First-principles data

| formula | space group | system | experiment | theory | remark | result |
|---|---|---|---|---|---|---|
| Cd2ZnSSe2 | Cm | -1% equibiaxial strain in (100) | - | SevenNet-0 (machine-learned potential) | - | atomic volume 26 Å3/atom |
| Zn8S7Se | P3m1 | +1% axial strain in the [0001] direction | - | PET-OMAD-S (machine-learned potential) | - | strain-induced change in total energy 0.705 meV atom⁻¹; longitudinal stress in uniaxial tension (+) or compression (−) 1.157 GPa |
| W3MoSe7Te | Cm | [001]–[010] shear strain: +2.25% | - | DFT-PBE | - | hole effective mass (harmonic mean over directions) 0.955 m₀ |
| SrBaTi2O6 | P4/mmm | - | - | DFT (r2SCAN) | doubtful: it includes the strain energy of another functional's geometry | heat of formation -3.4 eV/atom |
| SnPtS2Se2 | P2/m | - | - | PET-OMat-S (machine-learned potential) | doubtful: it includes the strain energy of another functional's geometry | heat of formation -0.4 eV/atom |
| rutile-type silica | - | at 1.5 gigapascals | - | PET-MAD-S 1.6 (machine-learned potential) | - | enthalpy difference with respect to the Fd-3m structure 31.64 meV atom⁻¹ |
| Co3Pt2Ni3 | P-4m2 | - | - | SevenNet-l3i5 (machine-learned potential) | - | elastic modulus C44 136.1 GPa; Poisson's ratio νH in the Hill approximation 0.306; longitudinal wave velocity of the polycrystalline aggregate 5.321 km s⁻¹; shear sound speed (polycrystalline) 2.814 km s⁻¹; elastic Debye temperature θD 407.9 K |
| Sr2TiSnO6 | P4/mmm | at 2 gigapascals | - | LAK | - | atomic volume 13 Å3/atom |
| LuScSi2O7 | C2 | +1.5% equibiaxial strain in (001) | - | DFT-PBEsol | - | strain-induced change in total energy 3.608 meV atom⁻¹; mean in-plane stress (negative in compression) 3.379 GPa |
| CaZrPd4P4 | C2/m | +1% equibiaxial strain in (100) | - | DFT-PBE | - | electronic DOS in a window of about ±0.2 eV centered on the Fermi energy 0.347 states/eV per atom; strain-induced change in total energy 1.314 meV atom⁻¹; mean in-plane stress (negative in compression) 1.372 GPa |
| KLaBiTaO6 | P4mm | - | - | DFT-PBE | doubtful | hole effective mass (harmonic mean over directions) 1.075 m₀ |
| Pb2Zr2Se3Te3 | Amm2 | - | - | rev-vdW-DF2 | - | a-axis lattice constant 6.494 Å; lattice parameter b 7.492 Å; c lattice constant 13.37 Å; crystal density 6.210 g/cc; average nearest-neighbor distance 2.797 Å |
| ScZn2S3F | P-6m2 | - | - | PET-MAD-S 1.6 (machine-learned potential) | without LO-TO splitting | maximum zone-center phonon frequency (no LO-TO splitting) 420 cm-1 |
| TaNiAl2 | I-4m2 | - | - | MACE-MPA-0 (machine-learned potential) | - | heat of formation -0.2 eV/atom |
| β-indium(III) selenide | R-3m | - | - | vdW-DF-C09 | doubtful | electronic DOS in a window of about ±0.2 eV centered on the Fermi energy 0.110 states/eV per atom |
| cubic tungsten trioxide | - | - | WO3 (P21/c): smallest direct gap 3.5 eV (direct optical gap, photoelectrochemical) | PBE0@PBE | - | computed smallest direct gap 3.791 eV |
| HfZrSi2O8 | I-4m2 | +3% equibiaxial strain in (001) | - | DFT-PBEsol | doubtful | strain-induced change in total energy 21.09 meV atom⁻¹ |
| aluminum nitride | Fm-3m | - | AlN (P63mc): shear modulus 137 GPa (ceramic, 298 K, hot-pressed), Young's modulus 345 GPa (bulk value), Poisson's ratio 0.24 (ceramic, substrate material) | CHGNet 0.3.0 (machine-learned potential) | - | G_Hill 135.8 GPa; VRH Young's modulus 336.9 GPa; elastic modulus C11 310.0 GPa; elastic modulus C12 169.0 GPa; elastic modulus C44 210.3 GPa; Poisson's ratio νH in the Hill approximation 0.240 |
| CaTlBi | F-43m | - | - | PBE+D3 | - | lowest zone-centre optic mode frequency (negative when imaginary) 78.55 cm-1 |
| Mg2ZnO3 | I4/mmm | - | - | DFT (LDA) | - | atomic volume 9 Å3/atom |
| HfSn3Se8 | Pm-3m | at 4 gigapascals | - | rSCAN | - | electronic DOS in a window of about ±0.4 eV centered on the Fermi energy 0.662 states/eV per atom |
| VCo2NiSi2 | Pmn21 | at 6 GPa | - | SevenNet-l3i5 (machine-learned potential) | - | atomic volume 11 Å3/atom |
| CrSeTe | P3m1 | - | - | optB88-vdW | - | electronic DOS in a window of about ±0.2 eV centered on the Fermi energy 0.531 states/eV per atom; average vF 4.347 10⁵ m/s; spin polarization P close to the Fermi level 48.72 %; largest local spin magnetic moment μ_spin 2.896 Bohr magnetons |
| Ga3NAs2 | P3m1 | - | - | DFT-PBEsol | - | electronic DOS in a window of about ±0.2 eV centered on the Fermi energy 0.097 states/eV per atom; G_Hill 38.33 GPa; VRH Young's modulus 99.64 GPa; elastic modulus C11 127.7 GPa; elastic modulus C12 63.41 GPa; elastic modulus C13 47.03 GPa |